Computed values

- Hf3RhSi3 (Cmcm): r²SCAN total DOS at the Fermi energy calculated with SOC 0.25 per eV per atom, binding energy per atom relative to free atoms (SOC included) 6.30 eV per atom
- Ag2Au2Bi (C2/m): r²SCAN small-sphere absorption in water over the 400–700 nm range 16 μm²/μm³, small-sphere absorption in water over the 700–1350 nm range 3.4 μm²/μm³
- Ca2Pt3InSi4 (P-4m2): r²SCAN ρλ along the worst axis 19.3 ×10⁻¹⁶ Ω m²
- Ag(NH3)CN (Pbcm): r²SCAN+rVV10 compression modulus 22 GPa
- NdZn5 (P6/mmm): r²SCAN ρλ along the worst axis 17.9 ×10⁻¹⁶ Ω m²
- C38H32F2N2Si2 (P-1): r²SCAN+rVV10 electron DOS effective mass 4.2 m_e, effective density of states in the conduction band at 300 K 2.1e+20 cm⁻³, energy offset of the second conduction band from the first 1.44 eV, hole effective mass 29 m_e, m_h* (DOS) 12 m_e, effective density of states in the valence band at 300 K 1e+21 cm⁻³
- Ca11InSb9 (Iba2), Sb-121 Moessbauer spectrometry: r²SCAN+rVV10 ⟨δ⟩ relative to InSb 0.90 mm/s
- ZrTeSeS (P21/m): r²SCAN+rVV10 electric field gradient (EFG) V_zz at selenium nuclei 32.4 ×10²¹ V/m², EFG asymmetry (Se) 0.02, electric field gradient (EFG) V_zz at sulfur nuclei 1.57 ×10²¹ V/m², EFG asymmetry (S) 0.99, S NQCC (absolute value) 2.64 MHz, maximum sulfur nuclear quadrupole resonance (NQR) frequency 1.52 MHz
- ScNi2Zn2 (C2/m): r²SCAN interband contribution to ε_2 at 0.5 eV 58, interband contribution to ε_2 at 0.75 eV 42, interband contribution to ε_2 at 1 eV 33, interband contribution to ε_2 at 1.25 eV 31, interband contribution to ε_2 at 1.5 eV 24, interband contribution to ε_2 at 2 eV 18
- HfZr12Bi3 (Pmmm): r²SCAN N_5d(E_F) of Hf in states/(eV·Hf atom) 0.97, N_4d(E_F) of Zr in states/(eV·Zr atom) 1.30, N_6s(E_F) of Bi in states/(eV·Bi atom) 0.028, N_6p(E_F) of Bi in states/(eV·Bi atom) 0.21
- ScZrTi2P2 (I4mm): r²SCAN N_3d(E_F) of Sc in states/(eV·Sc atom) 0.44, N_4d(E_F) of Zr in states/(eV·Zr atom) 0.70, N_3d(E_F) of Ti in states/(eV·Ti atom) 0.96, N_3p(E_F) of P in states/(eV·P atom) 0.055
- Sc3TiC2Se2 (P3m1): r²SCAN plasma frequency 2.61 eV, RMS Fermi velocity 3.38 ×10⁵ m/s, λ × ρ_0 25.0 ×10⁻¹⁶ Ω m², min. plasma freq. 0.59 eV, max. plasma freq. 3.17 eV, ρ_0λ along the best axis 17.1 ×10⁻¹⁶ Ω m²